Calculated properties

At the B3LYP-D4/C-PCM with 12 explicit outer waters level, [Hf(C6H5O7)(H2O)5]+ in aqueous media (square antiprismatic, singlet, ligand bound by 1 alcohol O and 2 carboxyl O, protonated at carboxyl O; ligand, in any protonation state: citrate) shows an average hafnium–alcohol O bond length of 2.093 angstrom, an average bond distance between Hf and the carboxyl O of the ligand of 2.182 angstrom, an average hafnium–water bond length of 2.264 angstrom, a number of H-bonds donated by the solute to the outer waters of 9 and a number of hydrogen bonds donated to the solute by outer-shell water molecules of 7.